Task: estimate the r²SCAN result for ZrV2B6 (space group P6/mmm).
Answer: imaginary part of the dielectric constant due to interband transitions at 3 eV 13 and imaginary part of the dielectric constant due to interband transitions at 5 eV 10

Q: What does r²SCAN give for Mg5Ir3 intermetallic (space group Cmmm, no. 65)?
A: The imaginary part of the dielectric constant due to interband transitions at 0.5 eV is 58, the imaginary part of the dielectric constant due to interband transitions at 0.75 eV is 51, the imaginary part of the dielectric constant due to interband transitions at 1 eV is 45, the imaginary part of the dielectric constant due to interband transitions at 1.25 eV is 37, the imaginary part of the dielectric constant due to interband transitions at 1.5 eV is 26 and the imaginary part of the dielectric constant due to interband transitions at 2 eV is 19.

Task: estimate the r²SCAN result for Sc2CoSi3 (space group Cm).
Answer: imaginary part of the dielectric constant due to interband transitions at 0.5 eV 58, imaginary part of the dielectric constant due to interband transitions at 0.75 eV 53, imaginary part of the dielectric constant due to interband transitions at 1 eV 38, imaginary part of the dielectric constant due to interband transitions at 1.25 eV 30, imaginary part of the dielectric constant due to interband transitions at 1.5 eV 28 and imaginary part of the dielectric constant due to interband transitions at 2 eV 22

Q: What does r²SCAN give for LaPdCd intermetallic (space group P-62m, no. 189)?
A: The imaginary part of the dielectric constant due to interband transitions at 3 eV is 11 and the imaginary part of the dielectric constant due to interband transitions at 5 eV is 7.9.

Q: What does r²SCAN give for MoGa2 intermetallic (space group Cmcm, no. 63)?
A: The imaginary part of the dielectric constant due to interband transitions at 0.5 eV is 13, the imaginary part of the dielectric constant due to interband transitions at 0.75 eV is 16, the imaginary part of the dielectric constant due to interband transitions at 1 eV is 19, the imaginary part of the dielectric constant due to interband transitions at 1.25 eV is 16, the imaginary part of the dielectric constant due to interband transitions at 1.5 eV is 14 and the imaginary part of the dielectric constant due to interband transitions at 2 eV is 13.

Q: What does r²SCAN give for ZrNb2Ru5B2 (space group Cmmm)?
A: The imaginary part of the dielectric constant due to interband transitions at 3 eV is 32 and the imaginary part of the dielectric constant due to interband transitions at 5 eV is 16.

Q: What does r²SCAN+rVV10 give for the niobium nickel telluride Nb2NiTe6 (space group C2/m, no. 12)?
A: The imaginary part of the dielectric constant due to interband transitions at 0.5 eV is 7.7, the imaginary part of the dielectric constant due to interband transitions at 0.75 eV is 9.1, the imaginary part of the dielectric constant due to interband transitions at 1 eV is 17, the imaginary part of the dielectric constant due to interband transitions at 1.25 eV is 18, the imaginary part of the dielectric constant due to interband transitions at 1.5 eV is 13 and the imaginary part of the dielectric constant due to interband transitions at 2 eV is 13.

Task: estimate the r²SCAN result for Sr3Rh2Sn7 (space group Cmmm).
Answer: imaginary part of the dielectric constant due to interband transitions at 0.5 eV 84, imaginary part of the dielectric constant due to interband transitions at 0.75 eV 37, imaginary part of the dielectric constant due to interband transitions at 1 eV 36, imaginary part of the dielectric constant due to interband transitions at 1.25 eV 28, imaginary part of the dielectric constant due to interband transitions at 1.5 eV 20 and imaginary part of the dielectric constant due to interband transitions at 2 eV 12

Q: What does r²SCAN give for La3GeC (space group Pmc2_1, no. 26)?
A: The imaginary part of the dielectric constant due to interband transitions at 0.5 eV is 12, the imaginary part of the dielectric constant due to interband transitions at 0.75 eV is 12, the imaginary part of the dielectric constant due to interband transitions at 1 eV is 12, the imaginary part of the dielectric constant due to interband transitions at 1.25 eV is 18, the imaginary part of the dielectric constant due to interband transitions at 1.5 eV is 17 and the imaginary part of the dielectric constant due to interband transitions at 2 eV is 15.

Q: What does r²SCAN+rVV10 give for the lanthanum scandium telluride LaScTe2 (space group R-3m, no. 166)?
A: The imaginary part of the dielectric constant due to interband transitions at 0.5 eV is 25, the imaginary part of the dielectric constant due to interband transitions at 0.75 eV is 6.9, the imaginary part of the dielectric constant due to interband transitions at 1 eV is 4.5, the imaginary part of the dielectric constant due to interband transitions at 1.25 eV is 3.7, the imaginary part of the dielectric constant due to interband transitions at 1.5 eV is 3.3 and the imaginary part of the dielectric constant due to interband transitions at 2 eV is 2.8.

Task: estimate the r²SCAN result for Zr4Pd3Pt intermetallic (space group Pm, no. 6).
Answer: imaginary part of the dielectric constant due to interband transitions at 0.5 eV 66, imaginary part of the dielectric constant due to interband transitions at 0.75 eV 42, imaginary part of the dielectric constant due to interband transitions at 1 eV 35, imaginary part of the dielectric constant due to interband transitions at 1.25 eV 30, imaginary part of the dielectric constant due to interband transitions at 1.5 eV 26 and imaginary part of the dielectric constant due to interband transitions at 2 eV 20

Task: estimate the r²SCAN result for Sc5ZrIr6 intermetallic (space group Immm, no. 71).
Answer: imaginary part of the dielectric constant due to interband transitions at 0.5 eV 65, imaginary part of the dielectric constant due to interband transitions at 0.75 eV 36, imaginary part of the dielectric constant due to interband transitions at 1 eV 30, imaginary part of the dielectric constant due to interband transitions at 1.25 eV 31, imaginary part of the dielectric constant due to interband transitions at 1.5 eV 24 and imaginary part of the dielectric constant due to interband transitions at 2 eV 12